Computed values

Task: estimate the HSE06 hybrid DFT result for Mo<sub>3</sub>Nb<sub>2</sub>O<sub>14</sub> in #5.
Answer: volume 21.7 Å³/atom